Relaxed structures from a DFT study of SiH3Cl adsorbed on Si-terminated tetragonal MoSi2(112) precovered with 9.7 CO per nm²

They can include metastable forms and reference structures, such as a clean host or a free molecule. Learned potentials proposed many of the starting structures, and made any amorphous part.

A slab (C12ClH3Mo24O12Si61), relaxed in rev-vdW-DF2 with the first 48 atoms held:
113
Lattice="12.8556 0 0 -3.222 9.6417 0 0 0 27.5" pbc="T T F"
Si 3.178 3.18 6
Si 9.606 3.18 6
Si -0.039 6.394 6
Si 6.389 6.394 6
Si 3.172 9.608 6
Si 9.6 9.608 6
Si 5.609 2.397 6.673
Si 12.036 2.397 6.673
Si 2.392 5.611 6.673
Si 8.82 5.611 6.673
Si -0.825 8.825 6.673
Si 5.603 8.825 6.673
Mo 1.581 1.583 7.321
Mo 8.009 1.583 7.321
Mo 4.793 4.797 7.321
Mo 11.22 4.797 7.321
Mo 1.576 8.011 7.321
Mo 8.004 8.011 7.321
Si 3.982 0.769 7.968
Si 10.41 0.769 7.968
Si 0.765 3.983 7.968
Si 7.193 3.983 7.968
Si 3.977 7.197 7.968
Si 10.404 7.197 7.968
Si 3.196 3.199 8.641
Si 9.624 3.199 8.641
Si -0.02 6.413 8.641
Si 6.407 6.413 8.641
Si 3.191 9.627 8.641
Si 9.619 9.627 8.641
Mo 5.597 2.385 9.289
Mo 12.024 2.385 9.289
Mo 2.38 5.599 9.289
Mo 8.808 5.599 9.289
Mo -0.836 8.813 9.289
Mo 5.591 8.813 9.289
Si 1.57 1.571 9.937
Si 7.997 1.571 9.937
Si 4.781 4.785 9.937
Si 11.209 4.785 9.937
Si 1.564 7.999 9.937
Si 7.992 7.999 9.937
Si 4 0.787 10.609
Si 10.428 0.787 10.609
Si 0.784 4.001 10.609
Si 7.212 4.001 10.609
Si 3.995 7.215 10.609
Si 10.423 7.215 10.609
Mo 3.221 3.201 11.294
Mo 9.594 3.165 11.315
Mo -0.049 6.425 11.334
Mo 6.41 6.396 11.289
Mo 3.163 9.595 11.312
Mo 9.606 9.637 11.29
Si 8.928 5.526 11.814
Si 2.406 5.589 11.832
Si 5.567 2.388 11.883
Si 5.536 8.827 11.895
Si -0.88 8.85 11.946
Si 12.057 2.38 12.032
Si 7.968 8.166 12.335
Si 7.992 1.601 12.645
Si 4.848 4.821 12.561
Si -1.603 4.848 12.732
Si 1.568 7.988 12.694
Si 1.516 1.557 12.895
Mo 10.308 0.753 13.223
Mo 0.838 4.078 13.164
Mo 4.013 0.729 13.292
Mo 7.263 4.009 13.32
Mo 10.305 7.298 13.288
Mo 4.065 7.214 13.365
Si 6.435 0.089 13.818
Si 7.859 6.364 13.794
Si 9.802 3.241 13.875
Si 3.124 3.135 14.026
Si 0.032 6.322 13.959
Si 9.249 9.496 13.969
Si 5.629 2.42 14.403
Si 2.34 5.707 14.375
Si 6.294 8.15 14.389
Si -0.939 8.919 14.683
C 0.693 1.044 14.868
Si 5.563 5.636 14.864
C 9.489 0.929 15.046
Si -0.015 2.771 15.039
C 10.091 6.565 15.14
C 3.713 8.004 15.195
C 4.197 0.465 15.287
C 7.717 3.799 15.277
C 4.391 3.377 15.397
C 10.984 3.172 15.579
C -0.181 7.417 15.577
O 1.577 0.421 15.747
O 4.792 4.568 15.95
O 8.946 0.991 16.081
C 6.298 7.098 16.084
C 2.344 5.598 16.249
O 9.95 6.193 16.234
O 3.553 8.204 16.344
O 4.42 0.342 16.427
O 7.862 3.767 16.43
O 10.607 3.361 16.696
O -0.026 7.059 16.721
C 0.679 2.929 16.875
O 6.632 7.105 17.222
O 2.388 5.559 17.393
Cl 11.721 0.115 17.551
O 1.148 2.896 17.908
H -1.796 8.543 18.214
Si 9.714 8.637 18.831
H 9.08 7.306 18.995
H -3.091 9.379 20.118

A slab (C12ClH3Mo24O12Si61), relaxed in rev-vdW-DF2 with the first 48 atoms held:
113
Lattice="12.8556 0 0 -3.222 9.6417 0 0 0 27.5" pbc="T T F"
Si 3.178 3.18 6
Si 9.606 3.18 6
Si -0.039 6.394 6
Si 6.389 6.394 6
Si 3.172 9.608 6
Si 9.6 9.608 6
Si 5.609 2.397 6.673
Si 12.036 2.397 6.673
Si 2.392 5.611 6.673
Si 8.82 5.611 6.673
Si -0.825 8.825 6.673
Si 5.603 8.825 6.673
Mo 1.581 1.583 7.321
Mo 8.009 1.583 7.321
Mo 4.793 4.797 7.321
Mo 11.22 4.797 7.321
Mo 1.576 8.011 7.321
Mo 8.004 8.011 7.321
Si 3.982 0.769 7.968
Si 10.41 0.769 7.968
Si 0.765 3.983 7.968
Si 7.193 3.983 7.968
Si 3.977 7.197 7.968
Si 10.404 7.197 7.968
Si 3.196 3.199 8.641
Si 9.624 3.199 8.641
Si -0.02 6.413 8.641
Si 6.407 6.413 8.641
Si 3.191 9.627 8.641
Si 9.619 9.627 8.641
Mo 5.597 2.385 9.289
Mo 12.024 2.385 9.289
Mo 2.38 5.599 9.289
Mo 8.808 5.599 9.289
Mo -0.836 8.813 9.289
Mo 5.591 8.813 9.289
Si 1.57 1.571 9.937
Si 7.997 1.571 9.937
Si 4.781 4.785 9.937
Si 11.209 4.785 9.937
Si 1.564 7.999 9.937
Si 7.992 7.999 9.937
Si 4 0.787 10.609
Si 10.428 0.787 10.609
Si 0.784 4.001 10.609
Si 7.212 4.001 10.609
Si 3.995 7.215 10.609
Si 10.423 7.215 10.609
Mo 3.17 3.177 11.328
Mo 9.638 3.172 11.304
Mo -0.033 6.388 11.282
Mo 6.408 6.397 11.259
Mo 3.165 9.627 11.315
Mo 9.584 9.623 11.27
Si 5.603 2.413 11.935
Si 12.039 2.408 11.939
Si 2.429 5.594 11.898
Si -0.833 8.819 11.914
Si 5.59 8.834 11.869
Si 8.836 5.602 11.981
Si 7.984 7.959 12.548
Si 8.029 1.57 12.622
Si 11.224 4.844 12.607
Si 1.527 1.54 12.662
Si 1.522 8.012 12.653
Si 4.744 4.734 12.827
Mo 7.28 3.975 13.193
Mo 4.068 7.231 13.17
Mo -2.41 7.293 13.196
Mo 4.034 0.784 13.329
Mo 10.427 0.839 13.276
Mo 0.806 4.086 13.341
Si 9.61 3.236 13.846
Si 6.492 6.263 13.808
Si 3.009 3.055 13.937
Si 9.396 9.416 13.854
Si 3.229 9.5 13.868
Si -0.283 6.305 14.093
Si 2.065 6.361 14.432
Si 6 8.491 14.421
Si 5.676 2.566 14.516
Si -0.576 2.332 14.585
Si -0.902 8.978 14.697
C 4.356 3.837 14.904
C 9.676 6.786 15.001
C 0.449 0.862 15.114
C 7.599 4.14 15.18
C 4.16 0.688 15.332
C 10.213 0.892 15.283
C 1.067 4.002 15.335
C 6.779 1.233 15.371
C 10.982 3.528 15.424
Si 4.526 6.454 15.554
O 1.561 0.519 15.786
C -0.372 7.436 15.816
O 4.41 4.789 15.869
O 9.255 6.609 16.06
C 5.964 7.627 16.233
O 7.712 4.202 16.337
C 2.794 6.915 16.33
O 7.375 1.025 16.38
O 10.184 0.96 16.445
O 10.841 4.147 16.422
O 4.259 0.682 16.496
O 1.199 3.968 16.494
O -0.498 7.184 16.968
O 2.334 7.555 17.211
O 6.506 7.805 17.275
H 9.302 8.905 17.611
H -0.068 1.664 17.943
Si 0.128 0.318 18.553
H 1.554 0.114 18.918
Cl 11.824 0.213 20.255

A slab (C12ClH3Mo24O12Si61), relaxed in rev-vdW-DF2 with the first 48 atoms held:
113
Lattice="12.8556 0 0 -3.222 9.6417 0 0 0 27.5" pbc="T T F"
Si 3.178 3.18 6
Si 9.606 3.18 6
Si -0.039 6.394 6
Si 6.389 6.394 6
Si 3.172 9.608 6
Si 9.6 9.608 6
Si 5.609 2.397 6.673
Si 12.036 2.397 6.673
Si 2.392 5.611 6.673
Si 8.82 5.611 6.673
Si -0.825 8.825 6.673
Si 5.603 8.825 6.673
Mo 1.581 1.583 7.321
Mo 8.009 1.583 7.321
Mo 4.793 4.797 7.321
Mo 11.22 4.797 7.321
Mo 1.576 8.011 7.321
Mo 8.004 8.011 7.321
Si 3.982 0.769 7.968
Si 10.41 0.769 7.968
Si 0.765 3.983 7.968
Si 7.193 3.983 7.968
Si 3.977 7.197 7.968
Si 10.404 7.197 7.968
Si 3.196 3.199 8.641
Si 9.624 3.199 8.641
Si -0.02 6.413 8.641
Si 6.407 6.413 8.641
Si 3.191 9.627 8.641
Si 9.619 9.627 8.641
Mo 5.597 2.385 9.289
Mo 12.024 2.385 9.289
Mo 2.38 5.599 9.289
Mo 8.808 5.599 9.289
Mo -0.836 8.813 9.289
Mo 5.591 8.813 9.289
Si 1.57 1.571 9.937
Si 7.997 1.571 9.937
Si 4.781 4.785 9.937
Si 11.209 4.785 9.937
Si 1.564 7.999 9.937
Si 7.992 7.999 9.937
Si 4 0.787 10.609
Si 10.428 0.787 10.609
Si 0.784 4.001 10.609
Si 7.212 4.001 10.609
Si 3.995 7.215 10.609
Si 10.423 7.215 10.609
Mo 12.834 0.003 11.277
Mo 3.21 3.179 11.313
Mo 9.591 3.162 11.297
Mo -0.048 6.425 11.334
Mo 6.405 6.402 11.308
Mo 3.175 9.606 11.313
Si 8.922 5.519 11.84
Si 2.393 5.579 11.847
Si 5.555 8.832 11.917
Si 5.589 2.396 11.951
Si 12 2.425 11.969
Si -0.865 8.799 11.981
Si 7.996 8.185 12.393
Si 1.588 1.604 12.569
Si 4.84 4.816 12.613
Si 8.047 1.621 12.655
Si 1.545 8.007 12.651
Si -1.599 4.844 12.768
Mo 10.386 0.776 13.249
Mo 0.811 4.026 13.151
Mo 10.287 7.26 13.246
Mo 4.034 0.785 13.311
Mo 7.235 4.014 13.322
Mo 4.019 7.202 13.381
Si 12.712 0.019 13.837
Si 7.811 6.39 13.826
Si 3.228 9.605 13.792
Si 9.838 3.23 13.874
Si -0.026 6.447 13.972
Si 3.041 3.175 14.063
Si 2.202 5.713 14.377
Si 6.242 8.232 14.409
Si 5.58 2.522 14.559
Si -1.129 9.332 14.72
Si 0.227 2.247 14.775
Si 5.54 5.725 14.932
C 10.151 6.368 15.035
C 10.116 0.918 15.241
C 3.543 7.75 15.248
C 4.241 0.486 15.283
C 7.778 3.898 15.267
C 6.767 1.242 15.378
C 4.277 3.529 15.387
C -0.378 7.697 15.557
C 1.516 1.267 16.027
C 11.785 3.152 15.952
O 4.651 4.714 15.98
O 10.07 5.867 16.081
C 6.167 7.224 16.135
C 2.057 5.38 16.231
O 4.39 0.348 16.434
O 7.34 1.021 16.393
O 10.049 1.008 16.4
O 7.974 3.873 16.414
O 3.294 7.938 16.375
O -0.269 7.356 16.698
O -1.173 3.704 16.962
O 1.8 1.461 17.16
Cl 9.245 8.671 17.164
O 1.815 5.147 17.324
O 6.382 7.316 17.298
H 12.14 1.471 18.709
Si 11.966 0.017 18.942
H 7.338 9.313 19.256
H 9.687 9.163 19.976

A slab (C12ClH3Mo24O12Si61), relaxed in rev-vdW-DF2 with the first 48 atoms held:
113
Lattice="12.8556 0 0 -3.222 9.6417 0 0 0 27.5" pbc="T T F"
Si 3.178 3.18 6
Si 9.606 3.18 6
Si -0.039 6.394 6
Si 6.389 6.394 6
Si 3.172 9.608 6
Si 9.6 9.608 6
Si 5.609 2.397 6.673
Si 12.036 2.397 6.673
Si 2.392 5.611 6.673
Si 8.82 5.611 6.673
Si -0.825 8.825 6.673
Si 5.603 8.825 6.673
Mo 1.581 1.583 7.321
Mo 8.009 1.583 7.321
Mo 4.793 4.797 7.321
Mo 11.22 4.797 7.321
Mo 1.576 8.011 7.321
Mo 8.004 8.011 7.321
Si 3.982 0.769 7.968
Si 10.41 0.769 7.968
Si 0.765 3.983 7.968
Si 7.193 3.983 7.968
Si 3.977 7.197 7.968
Si 10.404 7.197 7.968
Si 3.196 3.199 8.641
Si 9.624 3.199 8.641
Si -0.02 6.413 8.641
Si 6.407 6.413 8.641
Si 3.191 9.627 8.641
Si 9.619 9.627 8.641
Mo 5.597 2.385 9.289
Mo 12.024 2.385 9.289
Mo 2.38 5.599 9.289
Mo 8.808 5.599 9.289
Mo -0.836 8.813 9.289
Mo 5.591 8.813 9.289
Si 1.57 1.571 9.937
Si 7.997 1.571 9.937
Si 4.781 4.785 9.937
Si 11.209 4.785 9.937
Si 1.564 7.999 9.937
Si 7.992 7.999 9.937
Si 4 0.787 10.609
Si 10.428 0.787 10.609
Si 0.784 4.001 10.609
Si 7.212 4.001 10.609
Si 3.995 7.215 10.609
Si 10.423 7.215 10.609
Mo 3.17 3.175 11.329
Mo 9.637 3.172 11.304
Mo -0.031 6.39 11.289
Mo 6.408 6.398 11.259
Mo 3.165 9.626 11.316
Mo 9.584 9.623 11.27
Si 5.603 2.413 11.935
Si 12.038 2.408 11.938
Si 2.433 5.593 11.897
Si -0.835 8.819 11.912
Si 5.59 8.834 11.869
Si 8.835 5.603 11.981
Si 7.985 7.96 12.549
Si 8.029 1.57 12.622
Si 11.22 4.843 12.61
Si 1.525 1.54 12.659
Si 1.528 8.011 12.652
Si 4.744 4.732 12.833
Mo 7.28 3.975 13.193
Mo 4.068 7.231 13.171
Mo -2.413 7.295 13.196
Mo 4.032 0.781 13.332
Mo 10.425 0.84 13.275
Mo 0.806 4.086 13.34
Si 9.609 3.237 13.846
Si 6.492 6.263 13.809
Si 3.006 3.052 13.938
Si 9.393 9.419 13.858
Si 3.23 9.499 13.87
Si -0.268 6.316 14.055
Si 2.076 6.351 14.439
Si 6.003 8.49 14.422
Si 5.676 2.567 14.515
Si -0.578 2.33 14.584
Si -0.911 8.997 14.691
C 4.357 3.841 14.897
C 9.678 6.787 15.004
C 0.438 0.861 15.127
C 7.599 4.141 15.18
C 4.161 0.691 15.334
C 10.206 0.894 15.281
C 1.061 4 15.336
C 6.776 1.233 15.373
C 10.982 3.528 15.423
Si 4.529 6.456 15.557
O 1.56 0.529 15.792
C -0.365 7.462 15.791
O 4.408 4.79 15.867
O 9.26 6.608 16.064
C 5.963 7.633 16.236
O 7.711 4.205 16.336
C 2.795 6.912 16.332
O 7.37 1.026 16.384
O 10.173 0.965 16.443
O 10.841 4.145 16.423
O 4.258 0.686 16.498
O 1.192 3.965 16.495
O -0.494 7.169 16.933
O 2.331 7.549 17.214
O 6.501 7.814 17.279
H 9.269 8.915 17.582
H -0.088 1.667 17.963
Si 0.064 0.31 18.559
H 1.469 0.083 18.987
Cl 11.679 0.189 20.204

A slab (C12Mo24O12Si60), relaxed in rev-vdW-DF2 with the first 48 atoms held:
108
Lattice="12.8556 0 0 -3.222 9.6417 0 0 0 27.5" pbc="T T F"
Si 3.178 3.18 6
Si 9.606 3.18 6
Si -0.039 6.394 6
Si 6.389 6.394 6
Si 3.172 9.608 6
Si 9.6 9.608 6
Si 5.609 2.397 6.673
Si 12.036 2.397 6.673
Si 2.392 5.611 6.673
Si 8.82 5.611 6.673
Si -0.825 8.825 6.673
Si 5.603 8.825 6.673
Mo 1.581 1.583 7.321
Mo 8.009 1.583 7.321
Mo 4.793 4.797 7.321
Mo 11.22 4.797 7.321
Mo 1.576 8.011 7.321
Mo 8.004 8.011 7.321
Si 3.982 0.769 7.968
Si 10.41 0.769 7.968
Si 0.765 3.983 7.968
Si 7.193 3.983 7.968
Si 3.977 7.197 7.968
Si 10.404 7.197 7.968
Si 3.196 3.199 8.641
Si 9.624 3.199 8.641
Si -0.02 6.413 8.641
Si 6.407 6.413 8.641
Si 3.191 9.627 8.641
Si 9.619 9.627 8.641
Mo 5.597 2.385 9.289
Mo 12.024 2.385 9.289
Mo 2.38 5.599 9.289
Mo 8.808 5.599 9.289
Mo -0.836 8.813 9.289
Mo 5.591 8.813 9.289
Si 1.57 1.571 9.937
Si 7.997 1.571 9.937
Si 4.781 4.785 9.937
Si 11.209 4.785 9.937
Si 1.564 7.999 9.937
Si 7.992 7.999 9.937
Si 4 0.787 10.609
Si 10.428 0.787 10.609
Si 0.784 4.001 10.609
Si 7.212 4.001 10.609
Si 3.995 7.215 10.609
Si 10.423 7.215 10.609
Mo 12.834 0 11.27
Mo 3.21 3.178 11.316
Mo 9.595 3.162 11.305
Mo -0.048 6.428 11.337
Mo 6.403 6.4 11.305
Mo 3.173 9.605 11.313
Si 8.931 5.517 11.836
Si 2.392 5.576 11.849
Si 5.548 8.835 11.903
Si 5.59 2.396 11.952
Si 12.002 2.427 11.97
Si -0.861 8.802 11.967
Si 7.997 8.186 12.389
Si 1.584 1.608 12.584
Si 4.844 4.813 12.623
Si 8.046 1.612 12.662
Si 1.544 8.009 12.656
Si -1.607 4.86 12.776
Mo 10.383 0.768 13.241
Mo 0.811 4.023 13.157
Mo 4.03 0.791 13.321
Mo 7.247 4.006 13.319
Mo 10.287 7.28 13.256
Mo 4.02 7.203 13.388
Si 12.715 0.053 13.8
Si 7.801 6.379 13.795
Si 3.211 9.604 13.796
Si 9.864 3.197 13.893
Si -0.04 6.433 13.973
Si 3.034 3.177 14.088
Si 2.201 5.716 14.382
Si 6.223 8.236 14.361
Si 5.592 2.527 14.565
Si -1.127 9.299 14.665
Si 0.186 2.285 14.811
Si 5.557 5.733 14.947
C 10.02 6.616 15.141
C 4.204 0.549 15.304
C 10.239 0.78 15.263
C 7.837 3.909 15.255
C 3.583 7.75 15.264
C 6.797 1.251 15.369
C 4.288 3.538 15.392
C -0.359 7.709 15.552
C 11.541 3.239 15.759
O 4.668 4.72 15.989
C 1.315 1.069 16.053
C 6.314 7.236 16.086
C 2.057 5.396 16.238
O 9.86 6.283 16.242
O 7.434 1.043 16.349
O 10.273 0.802 16.424
O 8.054 3.898 16.398
O 3.357 7.946 16.394
O 4.335 0.433 16.459
O -0.24 7.384 16.695
O 11.389 3.817 16.755
O 1.295 0.948 17.231
O 6.766 7.335 17.179
O 1.827 5.161 17.333
